First-principles data

amorphous mixed oxide of indium, gallium and zinc in the atomic proportions 1:3:6, Zn atom (bonded to 3 O and 1 H; to 4 O without the defect; 1.77 Å from the defect) at an O vacancy holding one H (charge +1; as H on metal; the missing O was bonded to 1 Ga and 3 Zn; nearest metals Ga at 1.7 Å, Zn at 2.0 Å, Zn at 2.1 Å, Zn at 2.6 Å and Zn at 3.4 Å); HSE06 on r2SCAN geometries (remark: such values missed their lab check; a learned potential made the glass; the sign means little, as η is near 1); zinc-67 quadrupolar coupling C_Q: -27.8 MHz
3C-SiC(001)-2×1 with H on all other surface sites, reaction CH3* → CH2* + H* (decomposition of an adsorbed fragment; the group's H moves to a surface Si atom that is bonded to its site) at the two atoms of one dimer (Si-CH3 and bare Si), slab model with a 1.52 nm² lateral cell; r2SCAN+rVV10; d_H-Si (new bond, final state): 1.49 Å
HfO2 (polar orthorhombic Pca2₁) doped with Nd on 6.25% of the cation sublattice and charge-balanced by vacancies on 1.56% of O sites, (111) film, +2% biaxial strain, Hf30Nd2O63 SQS cell, homogeneous polarization switching with polar and spacer layers interchanged; r2SCAN+rVV10 (remark: this method missed its lab check; another path to the same state is lower; real films switch at far lower fields); homogeneous-switching coercive field from the path's steepest slope, forward: 11.8 MV/cm; intrinsic coercive field from the maximum slope of the switching path, backward: 12.0 MV/cm
baddeleyite (ZrO2), complex of a F-for-O substitution and a Cl-for-O substitution, charge -1, spin 1/2, on the O site with 3 Zr at a mean 2.09 Å and the O site with 3 Zr at a mean 2.09 Å, about C1 symmetry, nucleus: Zr with 7 O at 2.06 to 2.26 Å, 3.19 Å from the atom with the most spin; DD-PBE0 on HSE06 geometries (remark: hardly checked against measurements for such a metal; this charge is never the stable one; much of the isotropic part may be the PAW potential's error; the isotropic part is numerically unsure by about 3 MHz; the orbital term is left out, and may be large; the isotropic part lacks core polarization); ⁹¹Zr Fermi contact term A_iso: 25.7 MHz
clean (111) surface of copper, Sc atom (bonded to H and 11 C, and to Cu of the surface) of intact adsorbed ScCp3, coverage 1.14 × 10¹⁴ cm⁻²; r2SCAN ΔSCF on r2SCAN+rVV10 geometries (remark: not checked against measurements; partly dissociated, with a bond stretched by over 18%; less sure for a transition metal in a compound); core-level Sc 2p3/2 binding-energy shift (relative to Sc bonded to 15 C in gaseous ScCp3, after adding the adsorbate-free surface's work function): -1.36 eV; initial-state part of the Sc 2p3/2 shift (relative to Sc bonded to 15 C in gaseous ScCp3, after adding the adsorbate-free surface's work function): 1.25 eV; final-state (screening) part of the Sc 2p3/2 shift (relative to Sc bonded to 15 C in gaseous ScCp3, after adding the adsorbate-free surface's work function): -2.61 eV
zinc-blende InP in F-43m, O on P's site next to O on P's site, charge +1, spin 1/2, about Cs symmetry, nucleus: P with 4 In at 2.56 Å, 6.53 Å from the atom with the most spin, mean of 2 alike; DD-PBE0 on HSE06 geometries (remark: this charge is never the stable one; the isotropic part lacks core polarization); ³¹P isotropic hyperfine interaction a_iso: 18.0 MHz; axial hyperfine parameter b of phosphorus-31 (with A∥ = a + 2b): 4.13 MHz
monoclinic HfO2 in P2_1/c, complex of Cu at an interstitial site and a La-for-Hf substitution, charge +1, spin 1/2, about C1 symmetry, nucleus: O with 1 Cu at 1.92 Å and 3 Hf at 2.13 to 2.21 Å, 1.92 Å from the atom with the most spin; DD-PBE0 on HSE06 geometries; isotropic hyperfine parameter a for ¹⁷O: -40.0 MHz; electron–nuclear dipolar coupling constant T for ¹⁷O (A∥ = A_iso + 2T): -17.3 MHz; ¹⁷O quadrupole coupling constant: -3.32 MHz; Voronoi spin population of the atom: 0.096 electrons
(111) face of bare rhodium, ordered monolayer of the carboxylic acid C7HF5O2 (R-COOH → RCOO* + ½ H2, R = pentafluorophenyl), grafting density 2.68 molecules/nm², 1 per simulation cell; optB88-vdW on rev-vdW-DF2 geometries (remark: not checked against measurements; noisy by about 0.05 eV); bare-substrate work function: 5.46 eV
gaseous PdCp2, name: bis(cyclopentadienyl)palladium; PBE0-D3(BJ)//ωB97X-D3(BJ) (remark: a ground state's spin is unsure); E(singlet) − E(triplet): 0.07 eV
HfSiO4 in I41/amd, P on Si's site next to Ti on Hf's site, charge -1, spin 1, about Cs symmetry, nucleus: O with 1 P at 1.51 Å and 1 Hf at 2.13 Å, 2.73 Å from the atom with the most spin; HSE06 hybrid DFT; ¹⁷O principal hyperfine coupling constant (smallest in magnitude): -12.6 MHz; oxygen-17 hyperfine interaction tensor eigenvalue with the middle absolute value: -12.7 MHz; largest-magnitude principal value of the ¹⁷O hyperfine tensor: -16.2 MHz; A_iso^core(¹⁷O): 0.41 MHz
uncoated rutile-phase TiO2(110), ordered monolayer of the thiol C6H5F9S (R-SH → RS* + H*, R = 1H,1H,2H,2H-perfluorohexyl, H* on a surface anion); BEEF-vdW on rev-vdW-DF2 geometries (remark: not checked against measurements; sensitive to the slab's thickness; a small difference, which magnifies errors; at one density or more, protons moved, so the layer isn't quite the equation's product); incremental reaction energy per added molecule (2.61 → 3.49 nm⁻², negative if exothermic): -1.2 eV
cubic BN (F-43m) with C on 1.56% of the B sites (1.3×10²¹ cm⁻³), periodic array of neutral dopants, at the undoped r2SCAN lattice, site symmetry 3m, no spin-orbit coupling; HSE06 on r2SCAN geometries (remark: not checked against measurements); shift due to doping of the lowest-energy minority-spin level arising from the splitting of the valence band maximum (VBM): -0.412 eV; minority-spin spectral weight of the lowest level of the split valence band edge: 14 %; change in energy with doping of the next-to-lowest level split from the top of the valence band, for minority spin: -0.028 eV; spectral weight of the second-lowest VBM-derived level (minority spin): 66 %; doping-induced shift of the third-lowest level in the VB-edge splitting, minority-spin channel: 0.461 eV; spectral weight of the third-lowest level into which the valence band edge splits, minority spin: 18 %